Calculated properties

crystal; symmetry; case; method; remark; result
amorphous InGaZnO4 with a low mass density of 4.75 g cm⁻³; -; "In atom (bonded to 5 O; 3.89 Å from the defect) at an O vacancy (charge 0; the missing O was bonded to 2 In and 1 Ga; nearest metals In at 1.7 Å, Ga at 1.7 Å, In at 1.8 Å, Zn at 3.4 Å and In at 3.8 Å)"; r²SCAN; "such values missed their lab check, which had only other elements; a learned potential made the glass"; "quadrupole coupling constant C_Q of ¹¹⁵In -140 MHz; EFG tensor asymmetry 0.88"
indium(III) arsenide; -; molybdenum interstitial (Mo_i); HSE06; "a lower state may be missing; a further charge may be stable; this method missed its lab check"; minimum stable charge state 0.00 e
Cl-terminated Si0.5Ge0.5(100)-(2×1) surface with one Cl per dimer atom; -; etch step (*Ge)(*GeCl)(*Si)SiCl → the surface without it + SiCl2(g) (SiCl2 leaving, with its neighbour's Cl), 1.22 nm² surface cell; r²SCAN+rVV10; "one random arrangement of the alloy; the saddle covers only part of the step"; "r(Si-Cl) at the TS, bond formed 2.46 Å; Ge-Cl separation at the saddle point (bond broken in the reaction) 2.36 Å; Si-Ge distance at the transition state, a bond that the reaction breaks, shorter of two 2.39 Å; Si-Ge distance at the transition state, a bond that the reaction breaks, longer of two 3.91 Å; Si-Si distance at the transition state, a bond that the reaction breaks 3.36 Å; lower bound on ν‡, the imaginary frequency at the saddle point 61 cm⁻¹"
densified amorphous SiO2; -; one CO2 molecule, at one cell's lowest site, centred 2.48 Å from the nearest atom of the undisturbed glass, closest contact C to O 2.58 Å, at rest; r²SCAN+rVV10; the glass is a bond-switching model; "maximum guest harmonic frequency in the frozen-host approximation 2420 cm⁻¹; 2nd highest guest harmonic frequency in the frozen-host approximation 1360 cm⁻¹; 3rd highest harmonic frequency from the guest-only partial Hessian 630 cm⁻¹; 4th highest harmonic normal-mode frequency of the gas species with the glass network fixed 620 cm⁻¹; 5th highest harmonic normal-mode frequency of the gas species with the glass network fixed 220 cm⁻¹; 6th highest harmonic normal-mode frequency of the gas species with the glass network fixed 180 cm⁻¹"
reaction Ir(cod)* → Ir(cyclo[CCH2CH2CHCHCH2CH2CH])* + H* on Ir(111); -; cod: 1,5-cyclooctadiene; non-spin-polarized r²SCAN+rVV10//rev-vdW-DF2 in VASP; "the same calculation in rev-vdW-DF2 missed its lab check; these minima needn't be the lowest"; "forward barrier height from the neighboring reactant-side minimum to the saddle point 0.130 eV; activation energy for the back reaction from the local minimum just after the saddle point 0.692 eV"
Cu2O(100) with 5.6 bridging OH per nm² (a model of copper's native oxide); -; inhibitor layer of acetylacetone (enol) (bound by Hacac + OH* → C5H7O2* + H2O), 1.43 nm² cell; r²SCAN+rVV10; this method missed its lab check on layers' densities and losses; saturation uptake per unit area, until sites run out or further molecules gain over 0.5 eV less than the first 2.8 molecules per nm²
OH- and NH-terminated β-Si3N4(0001) (6.0 OH/nm², 6.0 NH/nm²); -; reaction O-H* + Hf(OiPr)4 → O-Hf(OiPr)3* + iPrOH (Hf(OiPr)4 = tetraisopropoxohafnium), at a gas pressure of 10 Pa, in a 1.50 nm² simulation cell; transition-state theory on r²SCAN+rVV10; "this method missed its lab check on sticking probabilities; the slab has a lower form"; "E_a(from adsorbed state, 250 °C) in the Arrhenius rate law 0.32 eV; base-10 logarithm of the Arrhenius A factor for reaction from the adsorbed precursor state in s⁻¹ at 250 °C 12.7; log k (base 10, k in s⁻¹) for the surface reaction from the adsorbed state at 250 °C 9.7; log10 of the rate constant of the reverse reaction in s⁻¹ at 250 °C 10.3; log10 of the reaction probability at 250 °C 0.0"
a-HfO2 slab with 6.7 surface OH per nm²; -; "reaction O-H* + Hf(MeCp)2Me2 → O-Hf(MeCp)Me2* + MeCpH (Hf(MeCp)2Me2 = dimethylbis(methylcyclopentadienyl)hafnium) at a full inhibitor layer of aniline (bound by aniline + OH* → C6H6N* + H2O; 4.2 per nm²), at a gas pressure of 10 Pa, in a 1.19 nm² simulation cell"; transition-state theory on optB88-vdW//r²SCAN+rVV10; "not checked against measurements; crowded by its periodic images; from a constrained structure, not a true saddle; one patch of a glass that a learned potential made; with estimated vibrations"; log k (base 10, k in s⁻¹) for the surface reaction from the adsorbed state at 250 °C -51.0
(001) face of silicon (2×1 structure, rest of the surface covered with H); -; band of the Ge-Si stretch of SiH3 bonded to Ge (2 modes per cell) at the reacting site after the step Si2H6(g) → SiH3* + SiH3* (at neighbouring atoms of two dimers in one row (bare Ge and bare Ge)), cell area 2.4 nm²; GGA-PBEsol; the product may have lower forms; intensity-weighted ⟨ν̃_harm⟩ 341 cm⁻¹
dissociation of adsorbed Si3H8 into adsorbed SiH3SiHSiH3 and H on Ni/Si-terminated NiSi(010) (b < a < c setting); -; -; harmonic transition-state theory on optB88-vdW//rev-vdW-DF2; "the same calculation in rev-vdW-DF2 missed its lab check on barriers; an adsorbate has partly split; further bonds break past the saddle"; "log10 k_fwd (s⁻¹) at 200 °C 11.3; log10 k_fwd (s⁻¹) at 300 °C 11.6; log10 k_fwd (s⁻¹) at 400 °C 11.8"
Hf0.5Zr0.5O2 (Pca2₁) doped with Si at 9.38% of the cation sublattice; -; zero pressure, one Zr15Hf14Si3O64 SQS; LDA; not checked against measurements; "a-axis lattice parameter 5.204 Å; lattice parameter b 4.938 Å; lattice constant c 4.994 Å"
2-atom Pt cluster on the TiN(111) surface terminated with a monolayer of NH substituting for the next N layer; -; lowest-energy structure found, unreacted with the surface; RPBE; "the same calculation in r2SCAN+rVV10 missed its lab check; rests on an intact structure that is metastable against reacting with the surface; an idealized termination"; "E_b/n relative to isolated adatoms (positive = attractive) 0.83 eV; adatom detachment energy (one atom, final state an isolated adatom) 1.66 eV; excess energy per atom relative to the bulk metal 2.55 eV; cluster binding energy per atom with respect to atoms in vacuum (> 0 if bound) 2.27 eV"
gas-phase dissociative ionization e⁻ + W(CO)5(CNMe) → W(CO)4(CNMe)⁺ + CO + 2 e⁻; -; CNMe: methyl isocyanide; B2GP-PLYP-D3(BJ)//ωB97X-D3(BJ); not checked against measurements; thermochemical threshold at 0 K 9.55 eV
gas-phase reaction BH2Me → BH + CH4; -; -; ωB97M-V//PBE0-D3(BJ); not checked against measurements; "ΔH(298 K) of reaction 352.6 kJ/mol; ΔG (298 K, 1 bar) 320 kJ/mol; ΔG (500 K, 1 bar) 297 kJ/mol; ΔG (700 K, 1 bar) 275 kJ/mol"
freestanding (001)-oriented Hf0.5Zr0.5O2 thin film 6 cation layers thick, cut from the ferroelectric orthorhombic Pca2_1 phase; -; polar axis along c, alternating Hf/Zr layers, 1 F⁻ added to the positive face and 1 F substituted for O on the negative face per 1×2 cell (53 Å²); one-shot HSE06 on r²SCAN+rVV10 orbitals and geometries; not checked against measurements; parent bulk phase energy with the monoclinic (P21/c) bulk set to zero 66.7 meV per cation
gallium(III) arsenide; -; hydrogen interstitial next to a gallium vacancy defect (H_i–Vac_Ga), charge 0, spin 1, about Cs symmetry, nucleus: Ga with 4 As at 2.44 to 2.47 Å, 2.44 Å from the atom with the most spin, mean of 2 alike; PBEsol on HSE06 geometries; "the ground state is unsure; not a gapped ground state in this method"; net spin within the atom's Voronoi cell 0.012 electrons
a-In–Ga–Zn–O with cation ratio In:Ga:Zn = 4:2:3; -; "Ga atom (bonded to 5 O; 3.95 Å from the defect) at an O vacancy (charge 0; the missing O was bonded to 3 In and 1 Zn; nearest metals In at 1.9 Å, In at 2.2 Å, Zn at 2.3 Å, In at 2.3 Å and Zn at 3.2 Å)"; r²SCAN; "such values missed their lab check; a learned potential made the glass; it may ionize in a larger cell"; "gallium-71 quadrupolar coupling C_Q -5.9 MHz; EFG tensor asymmetry 0.54"
InP (F-43m) with Be on 3.7% of the In sites (7.3×10²⁰ cm⁻³); -; periodic array of neutral dopants, at the undoped r2SCAN+rVV10 lattice, no spin-orbit coupling; HSE06 on r²SCAN geometries; not checked against measurements; scattering potential of the dopant for valence band holes (product of cell volume and r.m.s. matrix element, wave vector change 0.62 Å⁻¹, 0.28 eV from the band edge) 5 eV Å³
C2/m β-Ga2O3 with 4.17% W-for-Ga substitution (1.6×10²¹ dopants per cm³); -; neutral dopant in a periodic supercell, site coordinated by 6 O, undoped r2SCAN lattice parameters, C_s site symmetry, without SOC; r²SCAN; "not checked against measurements; dopant states pin the Fermi level, so the carrier count is an estimate"; "band velocity relative to the undoped band's (corrected for the array's band folding, conduction band, at the level that 0.5 electrons per dopant would reach) 0.98; spectral weight kept by the unfolded band (conduction band, at the level that 0.5 electrons per dopant would reach) 96 %; share of the band on W (conduction band, at the level that 0.5 electrons per dopant would reach) 1.4 %; share of the band on the replaced atom before doping (conduction band, at the level that 0.5 electrons per dopant would reach) 2.2 %"
gas-phase dissociation AlMe2(OH2)⁻ (in loosely held pieces) → AlMe2⁻ + H2O; -; -; ωB97M-V//ωB97X-D3(BJ); not checked against measurements; energy change on dissociation at 0 K 0.44 eV
CoSi2; Fm-3m; Au on Co's site; RPBE on r²SCAN geometries; not checked against measurements; defect formation energy of dissolved Au, chemical potentials fixed by bulk Au and bulk Co 1.86 eV
amorphous Al2O3 surface with OH at an areal density of 7.2 nm⁻²; -; "C atom (in a molecule with no bond to the surface; bonded to 3 F and C) of intact adsorbed CF3COOH, coverage = 0.90/nm2"; HSE06 ΔSCF on r²SCAN+rVV10 geometries; "not checked against measurements; one small patch, and a learned potential made the glass; the surface is metastable, as it has a lower form; at best metastable, as a reacted form is lower"; chemical shift ΔE_b of the carbon 1s binding energy relative to carbon bonded to 3 fluorine atoms and to carbon in CF3COOH vapour -1.13 eV
H-covered (0001) surface of 4H-SiC with steps one bilayer high; -; "band of the C-H stretch of CH bonded to three Si (one mode per cell) at the reacting site before the step H* + H* → H2(g) (at an atom of a step's edge and the lower terrace's nearest (C-H and Si-H); with very narrow terraces), cell area 2.6 nm²"; r²SCAN+rVV10; -; "band position (harmonic approximation) 3010 cm⁻¹; anharmonic frequency (Morse estimate) 2880 cm⁻¹; vibrational wavenumber in the harmonic approximation with hydrogen exchanged for deuterium 2208 cm⁻¹"
isolated neutral Ca–Os diatomic system; -; lowest-energy state found, classical scattering from the repulsive branch, as a function of c.m. collision energy; scalar-relativistic LDA; not checked against measurements; "elastic momentum-transfer cross section Q_m at 100 eV 4.01 Å²; elastic momentum-transfer cross section Q_m at 300 eV 2.61 Å²; elastic momentum-transfer cross section Q_m at 1000 eV 1.48 Å²; elastic momentum-transfer cross section Q_m at 3000 eV 0.779 Å²"